Computed values

At the r2SCAN level, the (0001) face of cadmium oxide (CdO) (P6<sub>3</sub>/mmc) (d<sub>slab</sub> = 11.8 Å) shows an IP of 5.31 eV.
At the PBEsol level, AlHf<sub>2</sub>Pt<sub>2</sub>Sb (I-42d) shows a bulk modulus of 154 GPa.
According to PBEsol, neutral antisite C on the Cr sublattice (site 2 of 2) in C<sub>2</sub>CrMo (P-3m1) (32-site supercell) has a DOS within ~0.4 eV of E<sub>F</sub> of 0.472 states/eV per atom.
According to r2SCAN+D3(BJ), a nanosheet of Hf<sub>2</sub>S<sub>10</sub>SnZr<sub>2</sub> (C2/m) (1 ML) has a hole effective mass (harmonic mean over directions) of 0.382 m0.